First-principles data

monoclinic ordered Mg0.5Cd0.5Te (space group Pm) by r²SCAN+rVV10 => axial strain εa (%) at a volume strain of 1% 0.46, Δb/b (%) per 1% ΔV/V 0.12, axial strain εc (%) at a volume strain of 1% 0.46
tetragonal Be2CaN2 (space group I4/mcm) by r²SCAN => axial strain εa (%) at a volume strain of 1% 0.16, axial strain εc (%) at a volume strain of 1% 0.68
TaGe2 (space group P6222) by r²SCAN => axial strain εa (%) at a volume strain of 1% 0.38, axial strain εc (%) at a volume strain of 1% 0.24
SrAl4O7 (space group C2/c) by r²SCAN => axial strain εa (%) at a volume strain of 1% 0.38, Δb/b (%) per 1% ΔV/V 0.33, axial strain εc (%) at a volume strain of 1% 0.31